crystal & case & method & remark & closest Zr-Ir separation at the solute atom [Å] & Bader charge of the Zr solute [e] & m_Hirshfeld of the Zr solute [μ_B] & Voronoi cell volume of the Zr solute [Å3] \\
\hline
zirconium at the coincidence-lattice interface of iridium (111) with the titanium-terminated (111) face of TiN & preferred site, area per solute 1.02 nm², surface cell ratio 16:13, relative rotation 13.9°, residual TiN strain 0.8% / 0.8% & r2SCAN & an idealized interface, with no sites tried inside the TiN & 2.73 & 1.81 & 0.00 & 15.1 \\